DFT results

We ran HSE06 on r2SCAN geometries on an In atom (bonded to 5 O; 3.94 Å from the defect) at an O vacancy holding one H (charge -1; as H on metal; the missing O was bonded to 2 In, 1 Ga and 1 Zn; nearest metals In at 1.7 Å, Ga at 2.0 Å, In at 2.4 Å, Zn at 2.7 Å and Zn at 3.4 Å) in InGaZnO$_{4}$ (amorphous, low density, 4.75 g/cm³) (remark: such values missed their lab check, which had only other elements; a learned potential made the glass; it may ionize in a larger cell; metals trap two of the electrons, and in HSE06 such forms are almost never as stable as charge +1) and found that its ¹¹⁵In NMR quadrupolar coupling parameter C_Q is -213 MHz.
When an In atom (bonded to 6 O at 2.06 to 2.42 Å) in a-In-Ga-O (cation ratio In:Ga = 2:1) (undefected host, quenched structure no. 4) is calculated with r2SCAN with semicore states (remark: such values missed their lab check, which had only other elements; a learned potential made the glass; the sign means little, as η is near 1), the ¹¹⁵In NMR quadrupolar coupling parameter C_Q is 269 MHz.